Within ωB97M-V without VV10//ωB97X-D3(BJ), gaseous Cu(OiPr) (name: isopropoxocopper) is found to have a dipole moment of 3.60 D. An O atom (bonded to 1 Ga and 2 Zn; to 1 In, 1 Ga and 2 Zn without the defect; 2.67 Å from the defect) at an O vacancy (charge +2; the missing O was bonded to 1 Ga and 2 Zn; nearest metals Zn at 2.3 Å, Ga at 2.3 Å, Ga at 3.0 Å, Zn at 3.2 Å and Ga at 3.8 Å) in low-density amorphous structure of InGaZnO4 at 5.53 grams per cubic centimetre was studied in r2SCAN (remark: not checked against measurements; a learned potential made the glass; includes a lasting rearrangement of the glass; without the cell's charged background, about 0.2 eV higher per unit of positive charge; with the core hole its sign may differ), where its initial-state O 1s binding-energy shift (relative to its element's mean in the defect-free film) equals -0.16 eV and its initial-state O 1s binding-energy shift (relative to the same atom without the defect) equals -0.14 eV. The reaction BCl3(g) + H* → BCl2* + HCl(g) (exchange with a surface group; the two bonds swap partners) at a surface Si atom on H-passivated Si(110) (surface cell area 1.25 nm²) was studied in transition-state theory on ωB97M-V//r2SCAN+rVV10 (remark: not checked against measurements), where its log10 of the rate of crossing the barrier in s⁻¹ (from the gas at 1 Torr, per free site, 400 °C) equals -12.4, its log10 of the rate of crossing the barrier in s⁻¹ (from the gas at 1 Torr, per free site, 600 °C) equals -8.9, its log10 of the rate of crossing the barrier in s⁻¹ (from the gas at 1 Torr, per free site, 800 °C) equals -6.8, its log10 of the rate of crossing the barrier in s⁻¹ (from the gas at 1 Torr, per free site, 1000 °C) equals -5.2, its log10 of the rate constant of crossing the barrier in s⁻¹ (from the adsorbed state, 400 °C) equals -4.1 and its log10 of the rate constant of crossing the barrier in s⁻¹ (from the adsorbed state, 600 °C) equals -0.3. Within HSE06, the Sb_N defect in GaN (gallium nitride) (charge +2, spin 1, about C1 symmetry, nucleus: N with 4 Ga at 1.91 to 1.98 Å, 3.17 Å from the atom with the most spin) (remark: the ground state is unsure) is found to have a principal ¹⁴N hyperfine value (smallest in size) of 3.31 MHz, a principal ¹⁴N hyperfine value (middle in size) of 3.35 MHz, a principal ¹⁴N hyperfine value (largest in size) of 10.7 MHz and a core-polarization part of the isotropic ¹⁴N hyperfine coupling of -2.38 MHz. electron-impact cracking of Ni(C2H4)(CO)3 gas to Ni(CO)3⁺ + C2H4 + 2e⁻ was studied in PBE0-D3(BJ)//ωB97X-D3(BJ) (remark: not checked against measurements; the double hybrid and the other functionals disagree), where its thermochemical threshold energy at 0 K equals 8.55 eV. Within B2GP-PLYP-D3(BJ)//ωB97X-D3(BJ), the electron-induced dipolar dissociation of gaseous Ru(PF3)3 into Ru(PF3)2⁺ and PF3⁻ (remark: not checked against measurements; a ground state's spin is unsure) is found to have a thermochemical threshold energy at 0 K of 9.60 eV. Within LC-ωPBE-D3(BJ)/SMD//B3LYP-D4 with no outer waters and a literature proton hydration energy, the aqueous half-reaction [Mn(HO2)(H2O)5]²⁺ + e⁻ ⇌ [Mn(HO2)(H2O)5]⁺ (ligand, in any protonation state: peroxide) (remark: the same calculation in ωB97M-V/SMD missed its lab check; the method's mean absolute error on like measurements is 0.44 V; spin-contaminated) is found to have a standard reduction potential vs SHE of 1.02 V. an adatom of Cl on free-standing monolayer 1T-SnSe2 was studied in dielectric-dependent range-separated hybrid r2SCAN, where its most stable charge with Fermi level in mid gap equals 1 e, its highest stable charge equals 1 e and its lowest stable charge equals -1 e. the gas-phase dissociative ionization e⁻ + Ta(OEt) → Ta + OEt⁺ (rearranged) + 2 e⁻ was studied in ωB97M-V//ωB97X-D3(BJ) (remark: not checked against measurements; includes a large, rough spin-orbit shift; an atom's spin-orbit lowering may be too small), where its thermochemical threshold energy at 0 K equals 10.49 eV. Within TASK, O-deficient site (V_O) with added N close to the a-HfO2/a-InGaZn4O7 interface (depth in a-InGaZn4O7 = 1.8 Å, relative to interface 1) (remark: one site in one model; the glass itself may hold the carrier; includes a wider rearrangement of the stack; the same calculation in HSE06 missed its lab check) is found to have a transition level above valence band of amorphous InGaZn4O7 (+4/+3) of 0.71 eV. Within HSE06 on r2SCAN+rVV10 geometries, w-ZnO ((0001) film, +3% biaxial strain, lowest-barrier unconstrained switching path found, 48 f.u.) (remark: not checked against measurements) is found to have a switching barrier of 49.0 meV per formula unit. Within ωB97X-D3(BJ), the reactant complex of the gas-phase reaction C6H5NH2 + Si(OH)(OSiH3)3 → H2O + Si(OSiH3)3(NHC6H5) (singlet; second reactant: a molecular model of a lone silanol; surface modeled: silica) is found to have a Si-N distance (bond that the reaction forms) of 3.27 Å and a Si-N Mayer bond order (bond that the reaction forms) of 0.03. the reaction C2H2* → CHC* + H* on Ni/Si-terminated NiSi(010) (axes b < a < c) was studied in rev-vdW-DF2, where its C-H distance in the transition state (breaking bond) equals 1.59 Å, its magnitude of the transition state's imaginary frequency (rigid slab) equals 974 cm-1, its net Bader charge on the adsorbate in the transition state equals -1.66 e and its zero-point correction to the forward barrier equals -0.19 eV. Within LAK on r2SCAN geometries, an O atom (bonded to 4 In; 3.47 Å from the defect) at interstitial H (charge +1; as a hydroxyl; nearest metals In at 2.5 Å, In at 2.6 Å, In at 2.9 Å, In at 3.1 Å and In at 3.3 Å) in am-In2O3 (remark: such values missed their lab check; a learned potential made the glass; the structure isn't a minimum in HSE06) is found to have a quadrupole coupling C_Q of ¹⁷O of 3.27 MHz. Within harmonic transition-state theory on RPBE//rev-vdW-DF2, the reaction Ru(PhEt)(chd)* → Ru(cyclo[CH2CHCHCHCHCH])(PhEt)* + H* on Ru(0001) precovered with 0.6 PhEt per nm² (1.59 nm² cell, PhEt: ethylbenzene, chd: 1,3-cyclohexadiene) (remark: may be too fast, as any rise to the separated fragments isn't counted; the reactant is unbound in this method, so this means little) is found to have a log10 of the forward rate constant in s⁻¹ (200 °C) of 8.4, a log10 of the forward rate constant in s⁻¹ (300 °C) of 9.2 and a log10 of the forward rate constant in s⁻¹ (400 °C) of 9.7. the reaction AlH(N(CH3)2)2* → Al(N(CH3)2)2* + H* on Al-terminated Al3Ta(110) was studied in optB88-vdW//rev-vdW-DF2 (remark: the same calculation in rev-vdW-DF2 missed its lab check; no saddle was found on the path; the top lies below the separated reactants or products), where its energy of the proposed path's top above the adsorbed reactant equals 0.74 eV and its energy of the proposed path's top relative to the gas-phase reactant equals -2.27 eV.